{"compound": "Zn4S3Se", "space_group": "Amm2, orthorhombic", "system": "Se-site P (PSe), 1-in-4 replacement", "method": "PBE", "remark": "doubtful", "net spin magnetisation per cell [μB]": 0.067, "largest local spin magnetic moment μ_spin [μB]": 0.009}
{"compound": "Hf2TaC3", "space_group": "I4/mmm", "method": "PBE", "formation energy [eV per atom]": -0.90}
{"compound": "MoW3S4Te4", "system": "atomically thin sheet", "method": "r2SCAN", "mean nearest-neighbour distance [angstrom]": 2.522, "thickness between the outermost atoms [angstrom]": 3.362, "a-axis length [angstrom]": 6.731, "avg. distance from W to its 6 NNs [angstrom]": 2.572, "avg. distance from Mo to its 6 NNs [angstrom]": 2.575}
{"compound": "MnVO4", "space_group": "P21/c, monoclinic", "system": "(001) slab, film thickness 4.9 Å", "method": "PBE", "E_vac − E_CBM [eV]": 5.53}